First-principles data

Task: estimate the r2SCAN on an unrelaxed geometry taken from a crystal result for gaseous Fe(C17H29)(C17H23) (C17H29 has SMILES CC(C)(C)c1cc(C(C)(C)C)[c-](C(C)(C)C)c1, C17H23 has SMILES CC(C)(C)c1c[c-](C(C)(C)C)c2ccccc12) (from the crystal with space group P21/c, 4 formula units per primitive cell).
Answer: S = 1 − S = 0 energy difference 93 kJ/mol and S = 2 − S = 0 energy difference 188 kJ/mol